Calculated properties

We ran PBEsol on a (11-20) slab of PbTl (space group R-3m, #166) (film 10.3 angstroms in thickness) (remark: doubtful: it includes the strain energy of another functional's geometry) and found that its surface energy γ is 0.41 J/m^2. When a (100) slab of theta-aluminum oxide (film 11.4 angstroms in thickness) is calculated with PBE+D3(BJ), the IP is 6.84 eV. When an isolated sheet of CdMgCl4 (space group C2/m, #12) (2 layers thick) is calculated with MACE-MPA-0+D3(BJ) (machine-learned potential), the cleaving energy is 0.22 J/m^2. When NbMoSe2Te2 (space group P-6m2) is calculated with PBE+D3(BJ), the ΔHf is -0.57 eV/atom. When N substituting for O in CaCl2-type TiO2 (space group Pnnm) (under -1.5% of biaxial strain in the (100) plane, 1 in 32) is calculated with r2SCAN (remark: doubtful), the calculated largest energy gap near the Fermi level is 1.332 eV. Measurements on undoped TiO2 (phase not stated) find a band gap of 3.2 eV. We ran PET-OMat-S (machine-learned potential) on a (11-20) slab of SnPbSTe (space group R3m, #160) (film 8.8 angstroms in thickness) and found that its surface energy γ is 0.17 J/m^2. We ran optB86b-vdW on a neutral Al vacancy in Al3ScN4 (space group Pm-3m, #221) (cell size N_atoms = 32) (remark: doubtful) and found that its cell spin magnetic moment is 0.140 Bohr magnetons and its largest single-site spin moment (m_max) is 0.015 Bohr magnetons. We ran PBEsol on a (001) slab of RuCo (space group Cmcm, #63) (film 9.8 angstroms in thickness) and found that its calculated energy gap is 0.00 eV. We ran PBE on an isolated sheet of GaAlSe2 and found that its mean NN distance is 2.466 Å, its z_max − z_min of the atomic positions is 4.867 Å, its lattice parameter a is 6.582 Å, its mean interatomic distance between gallium and its 4 nearest neighbouring atoms is 2.529 Å and its mean interatomic distance between aluminum and its 4 nearest neighbouring atoms is 2.468 Å. When a (11-20) slab of HgSiN2 (space group P3m1, #156) (film 6.3 angstroms in thickness) is calculated with LDA (remark: doubtful: the cells may differ in a second way, such as a distortion that only some of them made, so their differences needn't come from the stated change), the IP is 5.22 eV. We ran r2SCAN+rVV10 on a sheet of H2NiO2 (space group P-3m1) (3 layers) and found that its CBM effective mass is 0.71 mₑ. We ran PBEsol on a (110) slab of TiHfN2 (space group P4/mmm, #123) (film 8.8 angstroms in thickness) and found that its surface energy γ is 1.61 J/m^2. We ran HSE03 on an isolated sheet of V2ClF2Br3 (remark: doubtful) and found that its IP is 7.57 eV. We ran r2SCAN on GaAlAg2Te4 (space group I-4, #82) and found that its hole effective mass (harmonic mean over directions) is 0.242 mₑ and its formation energy referenced to the I-42d phases of AgAlTe2 and AgGaTe2 is 0.933 meV/atom. When Al substituting for Si in zincblende SiGe (space group F-43m, #216) (substitution level 1/16) is calculated with SevenNet-0 (machine-learned potential), the substitutional energy is -0.02 eV. We ran LDA on IrCoMn2Si2 (space group Pmc21, #26) and found that its mean interatomic distance between iridium and its 4 nearest neighbouring atoms is 2.351 Å.